Task: estimate the GGA-PBEsol result for the band of the Si-O stretch of O bonded to Mg and Si (one mode per cell) at the reacting site after the step Mg-O-H* + HfCl4 → Mg-O-HfCl3* + HCl (earlier: MgCp2 binds at O-H and loses Cp as CpH, then H2O replaces the grafted group's Cp with OH, releasing CpH) on alpha-cristobalite SiO2 (101) surface carrying 4.9 × 10¹⁴ single silanols/cm² (cell covering 1.6 square nanometres) (remark: not checked against measurements; the product may have lower forms; rough, from few k-points).
Answer: integrated IR absorption intensity per cell, summed over both in-plane polarisations 250 km/mol